formula, symmetry, functional, remark, "energy of mixing ΔE_mix (reference states: CuBiSF2 and CuSbSF2, both in space group Cmcm) [meV atom⁻¹]"
Cu2BiSbS2F4, Amm2, rSCAN, doubtful: it includes the strain energy of another functional's geometry, 7.206